MoPH(11-20) slab (P-6m2), 6.1 Å thick by DFT-PBE -> film thickness measured between the outermost atomic centers 4.743 Å, min. internuclear distance 1.801 Å
trigonal tellurium(0001) slab, 6.0 Å thick by DFT-PBE -> film thickness measured between the outermost atomic centers 3.384 Å
rock-salt sodium hydride(001) slab, 12.0 Å thick by DFT-PBEsol -> film thickness measured between the outermost atomic centers 9.599 Å, min. internuclear distance 2.382 Å
Hf2CH(11-20) slab (R-3m), 6.5 Å thick by DFT-PBEsol -> film thickness measured between the outermost atomic centers 4.890 Å, min. internuclear distance 2.106 Å
HCdOCl (P63mc), (11-20) surface, 7.3 Å film by DFT (r2SCAN) -> film thickness measured between the outermost atomic centers 6.165 Å, min. internuclear distance 0.964 Å
orthorhombic barium hydride(010) slab, 10.3 Å thick by DFT-PBEsol -> film thickness measured between the outermost atomic centers 8.806 Å, min. internuclear distance 2.450 Å
zirconia(100) slab (Pca21), 5.3 Å thick by DFT-PBEsol -> film thickness measured between the outermost atomic centers 4.485 Å
tetragonal Mn2As (P4/nmm), (001) surface, 6.3 Å film by DFT-PBE (remark: doubtful) -> film thickness measured between the outermost atomic centers 3.874 Å
TaVH (Cm), (010) surface, 4.8 Å film by DFT-PBEsol -> film thickness measured between the outermost atomic centers 3.720 Å, min. internuclear distance 1.744 Å
Li2PdH4 (I4/mmm), (101) surface, 11.0 Å film by DFT-PBE -> film thickness measured between the outermost atomic centers 9.206 Å, min. internuclear distance 1.643 Å
Al3PAs2 (I-4m2), (100) surface, 3.9 Å film by DFT (LDA) (remark: doubtful) -> film thickness measured between the outermost atomic centers 2.636 Å
tetragonal hafnium dihydride(100) slab, 3.5 Å thick by DFT-PBEsol -> film thickness measured between the outermost atomic centers 2.053 Å, min. internuclear distance 1.952 Å
monoclinic NaOH (P21/m), (010) surface, 6.8 Å film by DFT (r2SCAN) -> film thickness measured between the outermost atomic centers 5.841 Å, min. internuclear distance 0.965 Å
strontium hydride bromide(100) slab (P4/nmm), 6.3 Å thick by DFT (r2SCAN) -> film thickness measured between the outermost atomic centers 4.491 Å, min. internuclear distance 2.385 Å
Rb4HCl3(110) slab (P4/mmm), 16.2 Å thick by DFT-PBEsol -> film thickness measured between the outermost atomic centers 13.04 Å, min. internuclear distance 2.925 Å
ordered Hf0.5Zr0.5H2(010) slab (C2/m), 5.3 Å thick by DFT-PBE -> film thickness measured between the outermost atomic centers 3.561 Å, min. internuclear distance 1.904 Å
In2AlAs3 (I-4m2), (100) surface, 4.2 Å film by DFT (r2SCAN) (remark: doubtful) -> film thickness measured between the outermost atomic centers 2.829 Å
cubic titanium hydride(111) slab, 7.7 Å thick by DFT-PBE -> film thickness measured between the outermost atomic centers 6.862 Å, min. internuclear distance 1.908 Å
MoSi2-type Au2Al(001) slab (I4/mmm), 8.8 Å thick by DFT-PBEsol (remark: doubtful) -> film thickness measured between the outermost atomic centers 7.236 Å
cotunnite-type SrH2 (Pnma), (001) surface, 7.2 Å film by DFT (r2SCAN) -> film thickness measured between the outermost atomic centers 5.819 Å, min. internuclear distance 2.385 Å
rock-salt ytterbium monosulfide(001) slab, 17.0 Å thick by DFT (r2SCAN) -> film thickness measured between the outermost atomic centers 14.01 Å
potassium hydrosulfide(010) slab (P21/m), 7.3 Å thick by DFT-PBEsol -> film thickness measured between the outermost atomic centers 5.819 Å, min. internuclear distance 1.362 Å
Li4PH(001) slab (I41/a), 6.0 Å thick by DFT (r2SCAN) -> film thickness measured between the outermost atomic centers 4.575 Å, min. internuclear distance 1.816 Å
α-quartz germanium dioxide(0001) slab (P3121), 5.7 Å thick by DFT-PBEsol -> film thickness measured between the outermost atomic centers 4.820 Å
niobium arsenide(100) slab (I41md), 3.4 Å thick by DFT-PBEsol (remark: doubtful: the cells may differ in a second way, such as a distortion that only some of them made, so their differences needn't come from the stated change) -> film thickness measured between the outermost atomic centers 4.929 Å
Bi3SbS3Te3 (Cm), (010) surface, 4.2 Å film by DFT-PBEsol (remark: doubtful) -> film thickness measured between the outermost atomic centers 5.267 Å
Ba2HF3 (R3m), (11-20) surface, 6.6 Å film by DFT-PBEsol -> film thickness measured between the outermost atomic centers 4.523 Å, min. internuclear distance 2.561 Å
Na2HCl(11-20) slab (R-3m), 3.7 Å thick by DFT-PBEsol -> film thickness measured between the outermost atomic centers 2.403 Å, min. internuclear distance 2.152 Å
Li2HOI(001) slab (Pnma), 6.6 Å thick by DFT-PBE -> film thickness measured between the outermost atomic centers 5.322 Å, min. internuclear distance 0.974 Å
aluminum hydride(010) slab (Pnnm), 11.1 Å thick by DFT-PBE -> film thickness measured between the outermost atomic centers 10.60 Å, min. internuclear distance 1.607 Å
CsCl-type CsH (Pm-3m), (110) surface, 5.4 Å film by DFT-PBE -> film thickness measured between the outermost atomic centers 2.680 Å, min. internuclear distance 3.108 Å
sodium(0001) slab (P63/mmc), 15.5 Å thick by DFT-PBEsol -> film thickness measured between the outermost atomic centers 12.22 Å